First-principles data

amorphous SiO2 with 4.1 OH per nm², reaction O-H* + Ru(EtCp)2 → O-Ru(EtCp)* + EtCpH (Ru(EtCp)2 = bis(ethylcyclopentadienyl)ruthenium) at a full inhibitor layer of benzotriazole (bound by benzotriazole + OH* → C6H4N3* + H2O; 2.1 per nm²), 1.45 nm² cell, gas at 10 Pa by transition-state theory on rev-vdW-DF2//r2SCAN+rVV10 (remark: not checked against measurements; one patch of a glass that a learned potential made; the separated products may be too high; the slab has a lower form; with estimated vibrations) → Ea for desorption of the gaseous product (Arrhenius, 250 °C) 0.98 eV, log10 of the rate coefficient for desorption of the gaseous product in s⁻¹ at 250 °C 8.3